DFT-r2SCAN run on IrNi in R-3m finished: volume = 12.6 Å³ per atom
DFT-PBEsol run on Ca2NiPtGa in Imm2 finished: lowest optical phonon at the zone centre (negative if imaginary) = 99.58 cm⁻¹